Crystal  Symmetry  Theory  Remark  Formation enthalpy [eV atom⁻¹]
ordered Ti2BiSb2.5As0.5  No. 38  LDA  -  -0.39
Sc2GeSe4  No. 227  PET-MAD-S 1.6 (machine-learned potential)  -  -1.40
HgBe3S3Se  No. 160  PET-OMAD-S (machine-learned potential)  -  -0.74
ordered BiTeI0.75Cl0.25  No. 8  r2SCAN+D4  -  -0.57
Ca3Sc2O7  I4/mmm  optPBE-vdW  -  -2.99
Ca2AuAl7  P4mm  BLYP  -  -0.51
Ta3Pt  No. 223  optB88-vdW  -  -0.40
Fr2GeCl4  No. 139  r²SCAN  -  -1.69
Ga2Al2N3As  No. 35  r²SCAN  -  -0.64
ordered Si0.5Ge0.5S2  No. 4  r2SCAN+D3(BJ)  -  -0.65
ordered Mg0.25Cd0.75Se0.25Te0.75  No. 160  SevenNet-0 (machine-learned potential)  -  -0.64
ZnCd4Se5  I-4  HSE06  -  -0.79
TiZr2Ru  No. 139  r²SCAN  -  -0.33
MnHgS2  Pmc21  HSE06  not the ground state  -0.71
ordered InP0.25As0.25Sb0.5  No. 82  PET-MAD-S 1.6 (machine-learned potential)  -  -0.28
Rh2Sn3Si  Fmm2  GGA-PBEsol  -  -0.39
TaNb5C3  No. 8  AM05  doubtful: it includes the strain energy of another functional's geometry  -0.58
In2AlNAs2  No. 156  PET-OMAD-S (machine-learned potential)  -  -0.06
PtPdGeSi  No. 31  HSE06  -  -0.67
In2SiO5  No. 63  LDA  doubtful: it includes the strain energy of another functional's geometry  -2.26
CsNa2As  No. 225  SCAN  -  -0.38
Ta2Mn3Si  R-3m  HSE06  doubtful  0.03
HfPtS4  No. 164  rev-vdW-DF2  -  -1.11
Al2SnSi3O11  No. 1  optB88-vdW  doubtful: it includes the strain energy of another functional's geometry  -2.72
Ac2YTl3Te6  No. 12  PET-MAD-S 1.6 (machine-learned potential)  -  -1.27
ordered NaInS1.5Se0.5  No. 5  MS0  doubtful: it includes the strain energy of another functional's geometry  -0.96
Cd6S2SeTe3  No. 156  PET-OMat-S (machine-learned potential)  -  -0.51
SnTaAsO6  No. 149  r²SCAN  -  -1.94
ScPt2Pb  Fm-3m  GGA-PBEsol  -  -0.65
ZrPtS2Se2  No. 156  rVV10  -  -0.95
Ba2AgCuAl6  No. 166  HSE06  -  -0.16
Y3RuZn2  No. 123  GGA-PBEsol  -  -0.35